Simulation summary

[r²SCAN+rVV10] YAuSnSe3 in Pnma: field gradient Vzz (Au) = -41.9 ×10²¹ V/m², field gradient's asymmetry (Au) = 0.05, quadrupole coupling size (Au) = 555 MHz, highest NQR line (Au) = 278 MHz
[DFT (r2SCAN)] Mn2Pd2PtAu2 in C2/m: field gradient Vzz (Pt) = 12.1 ×10²¹ V/m², field gradient's asymmetry (Pt) = 0.71, field gradient Vzz (Au) = 4.32 ×10²¹ V/m², field gradient's asymmetry (Au) = 0.73
[DFT (r2SCAN)] Rh5Ir4Pt in P4/mmm: field gradient Vzz (Pt) = 2.10 ×10²¹ V/m², field gradient's asymmetry (Pt) = 0.00
[r²SCAN+rVV10] C5H6AuCl2N11 in P-1: field gradient Vzz (Au) = 25.2 ×10²¹ V/m², field gradient's asymmetry (Au) = 0.99, quadrupole coupling size (Au) = 333 MHz, highest NQR line (Au) = 192 MHz
[DFT (r2SCAN)] Ba3Au2Sn4 in C2/m: field gradient Vzz (Au) = 27.3 ×10²¹ V/m², field gradient's asymmetry (Au) = 0.12, quadrupole coupling size (Au) = 362 MHz, highest NQR line (Au) = 181 MHz
[DFT (r2SCAN)] Cs3SrHg2F9 in P-3m1: field gradient Vzz (Hg) = 0.43 ×10²¹ V/m², field gradient's asymmetry (Hg) = 0.00
[DFT (r2SCAN)] BaCoIrAs2 in I-4m2: field gradient Vzz (Co) = 0.34 ×10²¹ V/m², field gradient's asymmetry (Co) = 0.17
[DFT (r2SCAN)] Co3Pt in Cmmm: field gradient Vzz (Pt) = 6.95 ×10²¹ V/m², field gradient's asymmetry (Pt) = 0.83